Simulation summary

r2SCAN + spin-orbit coupling predicts that HfZrCoIr in F-43m has a spin magnetization of 0.30 T.
r2SCAN + spin-orbit coupling gives TiV14Cr in Cmmm a spin magnetization of 0.12 T.